Simulation summary

| crystal | case | theory | remark | result |
|---|---|---|---|---|
| clean (10-10) surface of AlN | Mg atom (bonded to 4 C, and to 2 N and Al of the surface) of intact adsorbed MgCp2, coverage 1.08 per nm² | r2SCAN+rVV10 | partly dissociated, with a bond stretched by over 18% | shortest bond length Mg-C 2.37 Å; longest bond length Mg-C 2.56 Å; bond length Mg-N (to the surface) 2.12 Å; bond length Mg-Al (to the surface) 2.62 Å; height above the adsorbate-free surface's top heavy atom 1.6 Å |
| pristine NiSi(010) in the Pnma setting with b as the smallest lattice parameter | Mg atom (bonded to 5 C, and to 2 Ni and Si of the surface) of intact adsorbed MgCp2, coverage 0.89 per nm² | r2SCAN+rVV10 | the thin slab distorts; the surface is metastable, as it has a lower form; partly dissociated, with a bond stretched by over 18%; at best metastable, as a reacted form is lower | shortest bond length Mg-C 2.35 Å; longest bond length Mg-C 2.39 Å; shortest bond length Mg-Ni (to the surface) 2.65 Å; longest bond length Mg-Ni (to the surface) 2.85 Å; bond length Mg-Si (to the surface) 2.88 Å; height above the adsorbate-free surface's top heavy atom 2.3 Å |